Computed values

According to HSE06, diffusion of the pair of substitutional Ge and a vacancy on Si sites along the Σ19 (331)[1-10] symmetric tilt grain boundary in diamond-cubic Si (charge 0) (remark: not checked against measurements; not relaxed in its magnetic state) has a segregation energy with respect to the identical defect in bulk silicon (negative = favourable) of -1.13 eV.